Compound, Symmetry, System, lab value, Functional, Remark, Elastic Debye temperature [K]
Pb₃Si, P-4m2, -, -, r2SCAN, -, 124.3
PbCdSe2, P4/mmm, -, -, PBEsol, -, 210.9
Al2Mn, Fm-3m, -, -, PBEsol, -, 377.5
Mg2HgS2Se, P3m1, -, -, PBEsol, -, 218.5
Nb₃WO₈, C2/m, -, -, PBEsol, -, 585.5
Ca₃GeS, Pnma, -, -, MACE-MPA-0 (machine-learned potential), -, 295.0
YSc₂InN₄, I-4m2, -, -, LDA, -, 674.5
Pd₃Fe, Pm-3m, in the Ni₃Fe lattice, -, PBE, -, 528.3
Sn₃CGe₂, Cm, -, -, PET-MAD-S 1.6 (machine-learned potential), -, 270.7
Hg₃SeTe₂, I-4m2, -, -, LDA, -, 139.1
ordered Sc₀.₇₅Al₀.₂₅N, R-3m, -, -, r2SCAN, -, 913.8
ordered Hf₀.₃₇₅Zr₀.₆₂₅N, P-6m2, "P-6m2 ordering, 38% unlike pairs", -, MACE-MPA-0 (machine-learned potential), -, 567.0
open-framework Si (Si24), Cmcm, -, "Si (diamond-type, Fd-3m): Debye temperature = 636 K (calorimetric)", PBE, doubtful, 568.4
Ga₅PAs₃Sb, Cm, -, -, PET-MAD-S 1.6 (machine-learned potential), -, 322.5
NbTiN₂, P4/mmm, in the HfTiN₂ lattice, -, PBEsol, -, 721.4
calcite-type vanadium borate, -, -, -, PBE, -, 769.7
SnSiGe2, Pmm2, -, -, PBEsol, -, 324.9
barium selenite, P2₁/m, in the SrSeO₃ lattice, -, PBEsol, -, 334.1
Ga3Al3Sb4As2, Pmm2, -, -, PET-OMat-S (machine-learned potential), -, 284.5
TiSiC₂, P3m1, -, -, PBE, -, 686.1
BaSrNb₂O₆, P4/mmm, -, -, PBE, -, 525.5
SrCdF₄, P4/nmm, -, -, PBEsol, -, 318.3
GeSi7, Amm2, -, -, PET-OMat-S (machine-learned potential), -, 558.4
Ga5PAs4, R3m, -, -, SevenNet-0+D3(BJ) (machine-learned potential), -, 273.5
Mg2SeTe, Pmn21, -, -, PBEsol, -, 203.5
B₅AlP₄As₂, Cm, -, -, GFN1-xTB (tight binding), -, 701.5
marcasite-type iron diselenide, Pnnm, -, Debye temperature = 366 K (calorimetric), r2SCAN, -, 485.5
RuCoAl₂, P4/mmm, -, -, PBEsol, -, 578.8
wurtzite indium phosphide, P6₃mc, -, "InP (F-43m): Debye temperature = 422 K (300 K, calorimetric)", PBEsol, -, 293.6
tin dioxide, Pbcn, in the PbO₂ lattice, "unstrained SnO2 (rutile, P42/mnm): Debye temperature = 563 K", PBEsol, -, 445.6
Al₇P₆As, Cm, -, -, GFN1-xTB (tight binding), -, 458.0
Ca₂HfSnO₆, C2/m, -, -, LDA, -, 538.9